| compound | symmetry | theory | formation enthalpy [eV per atom] | measured |
|---|---|---|---|---|
| BeMgTe2 | I-42d | r²SCAN+rVV10 | -0.71 | - |
| GaCu5O4 | P-3m1 | r²SCAN | -0.86 | - |
| Al4AcLa3O12 | Cmmm | HSE | -3.43 | - |
| BeNiSi | Pnma | r²SCAN | -0.29 | - |
| BaNiO3-type ZrBaSe3 | - | r²SCANh | -1.93 | - |
| TcTi3O8 | C222 | r²SCAN | -2.86 | - |
| SnNa | R-3m | r²SCAN | -0.20 | SnNa (I41/acd): formation enthalpy = -12 kcal/mol, or -0.26 eV/atom (298 K) |
| Al3MnGe | Cmcm | r²SCAN | -0.06 | - |